- Rh$_{4}$CoNi$_{5}$ (space group #12), (100)-oriented surface, 19.1 Å slab: r2SCAN+rVV10 work function 4.58 eV